{"compound": "GeLi₂Ni", "space_group": "F4̄3m, #216", "method": "r2SCAN+rVV10", "shear modulus G [GPa]": 53, "modulus of elasticity in tension [GPa]": 132}
{"compound": "Mo3ZnSi5", "space_group": "C2", "method": "r²SCAN", "shear modulus G [GPa]": 153, "modulus of elasticity in tension [GPa]": 368}
{"compound": "CeK₂O₁₀Y₂Zr₂", "space_group": "I4/mmm, #139", "method": "r²SCAN", "shear modulus G [GPa]": 50, "modulus of elasticity in tension [GPa]": 130}
{"compound": "Hg3AlAsSF4", "space_group": "P3m1", "method": "r2SCAN+rVV10", "shear modulus G [GPa]": 13, "modulus of elasticity in tension [GPa]": 36}
{"compound": "Ge₁₃Nd₃Os₄", "space_group": "Pm3̄n, #223", "method": "r²SCAN", "shear modulus G [GPa]": 69, "modulus of elasticity in tension [GPa]": 174}
{"compound": "GaSi₃Ta₅", "space_group": "Pnma, #62", "method": "r²SCAN", "shear modulus G [GPa]": 103, "modulus of elasticity in tension [GPa]": 265}
{"compound": "Ca₇Pt₃", "space_group": "P6₃mc, #186", "method": "r²SCAN", "shear modulus G [GPa]": 12, "modulus of elasticity in tension [GPa]": 32}
{"compound": "B2 CoSi", "method": "r²SCAN", "shear modulus G [GPa]": 92, "modulus of elasticity in tension [GPa]": 242}